DFT results

[ωB97M(2) with measured sublimation enthalpies and rev-vdW-DF2's formation energy of the solid] reaction Ir(EtCp)(cod)(g) + AlCl3(g) + 6 H2(g) → IrAl(s) + 15/2 C2H4(g) + 3 HCl(g), cod: 1,5-cyclooctadiene (remark: the same calculation in ωB97M-V missed its lab check): reaction enthalpy at 298 K = 4.70 eV
[rev-vdW-DF2] CCO* dissociation into CO* and C* on Co(0001) (remark: not checked against measurements): reaction energy (each species adsorbed separately) = -0.18 eV
[RPBE//r2SCAN+rVV10] Si0.5Ge0.5(100), with OH on each dimer's Si and H on its Ge, on alternate sides of the row, after replacing 2.4 OH per nm² by F, removal of one surface atom as SiF(g), surface unit cell of 1.23 nm² (remark: not checked against measurements; an upper bound; one random arrangement of the alloy): removal energy (at the easiest site found, with any ligands taken from the surface) = 4.56 eV
[r2SCAN-D4/SMD//B3LYP-D4] the aqueous cleavage of the Ge-H bond of GeH(GeH3)2-H (a cluster model of germanium) by OH⁻, no further explicit waters, etchant at 1 mol/L, direct path with no adduct (remark: this method missed its lab check; rough, as its top isn't a saddle; with so few waters the separated reactants lie too high, so the etchant seems too reactive; ωB97M-V's barriers for Ge and SiGe are far above those from measured etch rates): Gibbs energy barrier at 25 °C (largest rise from the reactants or any minimum reached first) = 77.3 kJ/mol, log10 of the Eyring rate per bond in s⁻¹ (25 °C, 1 mol/L of etchant) = -0.8
[rev-vdW-DF2] COOH adsorbed on Al/Co-terminated CoAl(110): shortest bond from adsorbate O to surface Al = 1.93 Å, shortest bond from adsorbate O to surface Co = 2.17 Å, shortest bond from adsorbate C to surface Co = 1.84 Å, shortest bond from adsorbate C to surface Al = 2.49 Å, longest O-C bond length within the adsorbate = 1.34 Å, O-H bond length within the adsorbate = 0.98 Å
[HSE06 on r2SCAN geometries] amorphous InGaZnO4 quenched at 270 K/ps, O atom (bonded to 1 In and 2 Ga; 3.24 Å from the defect) at an O vacancy holding one H (charge -1; as H on metal; the missing O was bonded to 2 In, 1 Ga and 1 Zn; nearest metals Ga at 1.8 Å, Zn at 1.9 Å, In at 2.3 Å, In at 3.5 Å and In at 3.6 Å) (remark: such values missed their lab check; a learned potential made the glass; metals trap two of the electrons, and in HSE06 such forms are almost never as stable as charge +1; includes a lasting rearrangement of the glass): quadrupole coupling C_Q of ¹⁷O = 4.48 MHz
[r²SCAN] alpha-Rh2As (remark: not checked against measurements): electron-phonon coupling constant λ = 0.163, transport electron-phonon coupling constant λ_tr = 0.161, logarithmic average phonon energy ω_log = 16.9 meV
[rev-vdW-DF2] atomic H adsorbate on the Rh(111) slab, least strongly bound atom of the H adlayer (14.2 nm⁻², 8 per cell), lowest-energy site, other adatoms remaining on the surface: largest displacement of a host atom (in the cell, from all its H atoms together) = 0.06 Å, strain energy of the host lattice (in the cell, from all its H atoms together) = 0.10 eV
[optB88-vdW//rev-vdW-DF2] reaction Ir(Me-amd)* → Ir(CH3NC(CH2)NCH3)* + H* on Si-terminated IrSi(011) (axes b < a < c), Me-amd: N,N'-dimethylacetamidinate (remark: the same calculation in rev-vdW-DF2 missed its lab check): activation barrier from the adsorbed reactant = 1.26 eV
[scalar-relativistic PBE0] an isolated pair of neutral Ba and Pt atoms, lowest electronic state found, relative to the separate atoms (remark: not checked against measurements): interaction energy (0.4 Å apart) = 9081.5 eV, interaction energy (0.45 Å apart) = 6345.3 eV, interaction energy (0.5 Å apart) = 4588.0 eV, interaction energy (0.6 Å apart) = 2546.5 eV, interaction energy (0.7 Å apart) = 1466.1 eV, interaction energy (0.8 Å apart) = 881.1 eV
[r²SCAN] In-Ga-Zn oxide (amorphous, 1:2:1 metal atomic ratio), In atom (with a share of the trapped electrons; neighbours O at 2.16, 2.34, 2.40 and 2.64 Å; nearest metal Ga at 2.94 Å; 2.52 Å from the defect) at an O vacancy holding one H (charge -1; as H on metal; the missing O was bonded to 1 In and 2 Ga; nearest metals Ga at 1.9 Å, In at 2.5 Å, Ga at 2.7 Å, In at 3.0 Å and In at 3.6 Å) (remark: not checked against measurements; a learned potential made the glass; metals trap two of the electrons, and in HSE06 such forms are almost never as stable as charge +1; includes a lasting rearrangement of the glass; without the cell's charged background, about 0.2 eV higher per unit of positive charge; with the core hole its sign may differ): initial-state In 1s binding-energy shift (relative to its element's mean in the defect-free film) = -0.02 eV, initial-state In 1s binding-energy shift (relative to the same atom without the defect) = -0.42 eV
[rev-vdW-DF2//r2SCAN+rVV10] Cu2O(100) slab with 5.6 bridge-bonded OH per nm² (native Cu oxide model), reaction Ru(acac)2(CO)2 → Ru(acac)2(CO)* + CO (Ru(acac)2(CO)2 = bis(acetylacetonato)dicarbonylruthenium), 1.43 nm² surface unit cell (remark: r2SCAN+rVV10 missed its lab check on barriers): activation barrier (from the adsorbed state) = 1.65 eV, transition-state energy (relative to the separated reactants) = 0.80 eV